1. P on the Ni site at the (111) twin boundary in MnP-type NiSi, solute on the Ni site 0.6 Å away from the interface plane, boundary area of 1.14 nm² per solute atom: r2SCAN meta-GGA (remark: not checked against measurements) bulk-to-segregation-site energy difference for the solute, substitutional in bulk NiSi as reference (negative = exothermic segregation) -1.25 eV